{"compound": "Ga2Se2Te", "space_group": "R-3m", "system": "-0.5% biaxial strain in the (0001) plane", "method": "HSE06 hybrid DFT", "calculated band-gap energy [eV]": 0.00}
{"compound": "Li4OBr2", "space_group": "I4/mmm", "method": "HSE06 hybrid DFT", "calculated band-gap energy [eV]": 6.05}
{"compound": "trigonal WMoRhAl9", "space_group": "P312, no. 149", "method": "WC", "calculated band-gap energy [eV]": 0.00}
{"compound": "monoclinic Sn3Si5GeC3", "space_group": "Cm, no. 8", "system": "ε_biax = +3% in the (001) plane, all other strains zero", "method": "HISS+SOC", "calculated band-gap energy [eV]": 0.45}